First-principles data

WC run on CrI2Cl, isolated sheet (remark: doubtful: it includes the strain energy of another functional's geometry) finished: mixing enthalpy ΔH_mix with respect to CrCl3 and CrI3 in the same 2D structure = 18.27 meV per atom